| compound | space group | functional | remark | result |
|---|---|---|---|---|
| Hf3Ti3NiSb2 | P-62m, No. 189 | r2SCAN | - | average QTAIM atomic volume of Hf 17.2 Å³; average QTAIM atomic volume of Ti 13.7 Å³; average QTAIM atomic volume of Ni 20.9 Å³; average QTAIM atomic volume of Sb 29.7 Å³ |
| Sc2AsSe | R-3m, No. 166 | r2SCAN | - | average Sc Bader charge 1.64 e; average As Bader charge -1.83 e; average Se Bader charge -1.46 e |
| CaYAuGa | P4mm, No. 99 | r2SCAN | - | ε_2^inter(0.5 eV) 67; ε_2^inter(0.75 eV) 62; ε_2^inter(1 eV) 46; ε_2^inter(1.25 eV) 33; ε_2^inter(1.5 eV) 19; ε_2^inter(2 eV) 13 |
| ZrPd7Ga2 | I4/mmm, No. 139 | r2SCAN | - | unscreened Drude plasma energy 3.37 eV; unscreened plasma energy (minimum over polarisation directions) 2.38 eV; solar absorptance at zero transmittance 42 %; daylight transmission at 10 nm thickness 15 %; spectral width of the hyperbolic regime 0.00 eV; mean ε2 over 800–2500 nm (interband only, no Drude term) 27 |
| ordered Cs0.5Rb1.5MgSn | Pm, No. 6 | r2SCAN | - | formation energy from the elements -0.23 eV per atom |
| Ag2FeScO4 | P-3m1 | r2SCAN+U | - | in-plane (ab) electron effective mass 12 m0; effective mass of electrons along the crystallographic c axis 7.0 m0 |
| WCuAl2 | Cmmm, No. 65 | r2SCAN | - | single-crystal elastic constant C44 106 GPa; single-crystal elastic constant C55 43.3 GPa; single-crystal elastic constant C66 124 GPa |
| MgNiSi | P4/nmm | r2SCAN | - | real part of the relative permittivity at 633 nm -2.6; imaginary part of the dielectric function at 633 nm 7.8 |
| La4Ni3In16 | P4/mmm, No. 123 | r2SCAN | - | formation energy from the elements -0.47 eV per atom |
| ordered Hf0.5Zr0.5O2 | P21/c, No. 14 | r2SCAN | - | density of states effective mass for electrons 1.9 m0; electron effective density of states (Nc) at room temperature 6.4e+19 cm⁻³; energy separation to the next conduction band 0.00 eV; effective mass of holes 2.0 m0; valence band DOS mass 2.0 m0; 300 K effective density of valence-band states N_V 7.1e+19 cm⁻³ |
| PdAuZnIn | F-43m, No. 216 | r2SCAN | - | average Pd Bader charge -0.51 e; average Au Bader charge -0.78 e; average Zn Bader charge 0.52 e; average In Bader charge 0.77 e |
| Zr5Ag | P4/mmm, No. 123 | r2SCAN | - | real part of the relative permittivity at 633 nm -8.2; imaginary part of the dielectric function at 633 nm 22 |
| Cu6Au5Sb | Immm, No. 71 | r2SCAN | - | intensity reflection coefficient at 450 nm 58 %; intensity reflection coefficient at 550 nm 66 %; intensity reflection coefficient at 633 nm 72 %; intensity reflection coefficient at 650 nm 74 % |
| RuPd2Pt8 | C2/m, No. 12 | r2SCAN | metallic, and in good metals electrons carry most of the heat | Pugh's ductility index (B/G) 3.09; longitudinal elastic wave velocity (v_l) 4.26 km/s; transverse sound velocity 2.03 km/s; average elastic wave velocity v_m 2.28 km/s; Debye temperature (Θ_D) 274 K; amorphous limit of the lattice thermal conductivity 0.76 W m⁻¹ K⁻¹ |
| Ba2IrAuC | P4/mmm, No. 123 | r2SCAN | - | unscreened Drude plasma energy 4.13 eV; unscreened plasma energy (minimum over polarisation directions) 2.73 eV; position of the lowest plasmon resonance 2.82 eV; above-plasmon transparency window width 0.00 eV; negative of the ratio of the real to the imaginary part of the permittivity at 633 nm 0.03; solar absorptance at zero transmittance 56 % |
| Y2Mg3Cu4 | C2/m | r2SCAN | - | single-crystal elastic constant C11 74.4 GPa; single-crystal elastic constant C12 59.9 GPa; single-crystal elastic constant C13 50.9 GPa; single-crystal elastic constant C22 94.3 GPa; single-crystal elastic constant C23 61.4 GPa; single-crystal elastic constant C33 103 GPa |
| DL-alanine (C3H7NO2) | - | r2SCAN+rVV10 | - | n(C 2p) per atom summed over filled states 2.6; barycentre of the filled part of the C 2p band referenced to the valence band edge E_v -4.75 eV; n(H 1s) per atom summed over filled states 0.6; barycentre of the filled part of the H 1s band referenced to the valence band edge E_v -5.53 eV; n(O 2p) per atom summed over filled states 4.7; barycentre of the filled part of the O 2p band referenced to the valence band edge E_v -2.51 eV |
| Ca5Mg4 | C2/m | r2SCAN | - | single-crystal elastic constant C46 -4.8 GPa |
| CeRhSb | Pnma | r2SCAN | - | real part of the relative permittivity at 633 nm 6.2; imaginary part of the dielectric function at 633 nm 17 |
| PaFeAsN | P4/nmm, No. 129 | r2SCAN | - | n(Pa 6d) per atom summed over filled states 2.2; band center ε_6d − E_F of occupied Pa states -4.50 eV; n(Pa 5f) per atom summed over filled states 1.6; band center ε_5f − E_F of occupied Pa states -2.57 eV; n(Fe 3d) per atom summed over filled states 6.7; band center ε_3d − E_F of occupied Fe states -2.94 eV |
| Pd3CuZn6 | P21/m, No. 11 | r2SCAN | - | ω_p 6.29 eV; r.m.s. Fermi speed 8.44 ×10⁵ m/s; ρ·λ 11.2 ×10⁻¹⁶ Ω m²; ω_p,min 5.06 eV; largest intraband plasma frequency 7.70 eV; resistivity–mean free path product along the best axis 7.93 ×10⁻¹⁶ Ω m² |
| SrAl2Sb2O7 | R32, No. 155 | r2SCAN | - | single-crystal elastic constant C11 130 GPa; single-crystal elastic constant C12 63.3 GPa; single-crystal elastic constant C13 27.7 GPa; single-crystal elastic constant C33 101 GPa; single-crystal elastic constant C44 17.5 GPa; single-crystal elastic constant C14 2.5 GPa |
| TbCu2Ge2 | I4/mmm, No. 139 | r2SCAN | - | absolute value of the nuclear quadrupole coupling constant of germanium 27.3 MHz; highest Ge NQR frequency 4.54 MHz |
| CrFeRh2 | Pmmm, No. 47 | r2SCAN | - | nearest-neighbour Fe–Rh distance 2.61 Å; nearest-neighbour Cr–Rh distance 2.64 Å |